DFT results

AlKNa2P2 [Ibam] by r2SCAN+rVV10 => average atomic basin volume of potassium from Bader analysis 22.9 Å^3, average atomic basin volume of sodium from Bader analysis 11.4 Å^3, average atomic basin volume of aluminum from Bader analysis 6.7 Å^3, average atomic basin volume of phosphorus from Bader analysis 48.1 Å^3
Hf2Rh3Zr [P4/mmm] by r2SCAN meta-GGA => ρ × λ (worst axis) 17.0 ×10⁻¹⁶ Ω m²
Sr5In [C2/m] by r2SCAN meta-GGA => second-order elastic constant C46 -2.7 GPa
PaTaVO6 [P-31c] by HSE06 hybrid DFT => maximum absolute local magnetic moment on V (atomic-sphere integration) 2.34 μ_B
BiLa3Te3 [R-3] by r2SCAN+rVV10 => conduction-band effective mass 0.54 m_e
Al4Au4Pd3 [Immm] by r2SCAN meta-GGA => reflectance at 450 nm 54 %, reflectance at 550 nm 58 %, reflectance at 633 nm 55 %, reflectance at 650 nm 56 %
Ga12Mg [Im-3] by r2SCAN meta-GGA => Im ε_inter at ħω = 3 eV 6.1, Im ε_inter at ħω = 5 eV 1.6
BIrLaN [P4/nmm], 193Ir Mössbauer spectrum by r2SCAN meta-GGA => Ir isomer shift relative to Ir metal 0.70 mm/s